PBE run on AgCu2AuSn2 (I4mm), -1% biaxial strain in the (100) plane finished: volume = 18.7 Å³ per atom
rVV10 run on Zr2SnMoTe8 (P2/m) (remark: not the ground state) finished: lattice constant a = 7.277 Å, lattice constant b = 3.885 Å, lattice constant c = 13.56 Å, density = 6.254 g/cm³, mean distance to the nearest neighbour = 2.871 Å, β of the conventional cell = 100.9 °
PBE run on ordered Ta0.25Nb0.75Co2 (P-4m2), -1% biaxial strain in the (001) plane finished: density of states within about 0.4 eV of the Fermi level = 1.418 states/eV per atom, energy relative to the unstrained cell = 2.175 meV/atom, mean in-plane stress, positive in tension = -3.694 GPa
PBE run on K2Fe5Sn3 (I4/mmm) finished: magnetic moment = 1.13 μB per atom